DFT results

Formula & Symmetry & Theory & Result \\
\hline
tetragonal Hf2Pt2AlSb & I-42d & r2SCAN & electron density-of-states effective mass 0.83 m0; effective density of states at the conduction band edge at room temperature 1.9e+19 cm^-3; energy distance from the lowest conduction band to the next 0.02 eV; hole mass 1.1 m0; hole DOS mass mdh 4.9 m0; valence-band effective DOS at room temperature 2.8e+20 cm^-3 \\
triclinic C10H8CdClN3O2 & P-1 & r2SCAN+rVV10 & formation energy -0.26 eV per atom \\
Sr2SnO4 & Pbam & r2SCAN & energy separation between the two highest valence bands 0.00 eV \\
tetragonal ScCu4Zn8 & I4/mmm & r2SCAN & interband contribution to ε2 at 0.5 eV 157; interband contribution to ε2 at 0.75 eV 77; interband contribution to ε2 at 1 eV 42; interband contribution to ε2 at 1.25 eV 29; interband contribution to ε2 at 1.5 eV 24; interband contribution to ε2 at 2 eV 12 \\